Simulation summary

Within r2SCAN meta-GGA, LaScO3 [P42mc] is found to have a magnetic moment per atom of 0.00 μB per atom.

Tb12P3Se10 [R-3m] was studied in r2SCAN meta-GGA (remark: 4f moments left out), where its magnetic moment per atom equals 0.00 μB per atom.

KFe2SbO6 [R-3] was studied in r2SCAN+U, where its magnetic moment per atom equals 0.00 μB per atom.

TiCuGdLaO6 [P1] was studied in r2SCAN+U (remark: the magnetic order is undecided), where its magnetic moment per atom equals 0.70 μB per atom.